First-principles data

compound  symmetry  method  magnetic moment per atom [μB per atom]
Fe5Co4Ge  #65  DFT (r2SCAN)  2.10